First-principles data

1. amorphous InGaZnO4 of low density (4.75 g/cm³), O atom (bonded to 1 In and 2 Ga; 3.15 Å from the defect) at interstitial H (charge -1; as a hydroxyl; nearest metals Zn at 2.4 Å, Zn at 2.4 Å, Zn at 2.5 Å, Zn at 2.5 Å and Ga at 2.6 Å): HSE06 on r2SCAN geometries (remark: such values missed their lab check; a learned potential made the glass; it may ionize in a larger cell; metals trap two of the electrons, and in HSE06 such forms are almost never as stable as charge +1) quadrupole coupling C_Q of ¹⁷O 4.13 MHz
2. α-cristobalite SiO2(101) surface with 4.9 single silanol groups per nm², In atom (in C5H14InO; bonded to 2 C and O, and to O of the surface) of reacted InMe2(OiPr) (turned into C5H14InO (with H from the slab, on O)), at a coverage of 0.61/nm²: r2SCAN ΔSCF on r2SCAN+rVV10 geometries (remark: its lab check passed, but had no case like this; its calibration, in a metal, may not carry over; other products may be lower) core-level In 3d5/2 binding energy (from the vacuum level of the adsorbate-free surface, calibrated to one measured line) 450.45 eV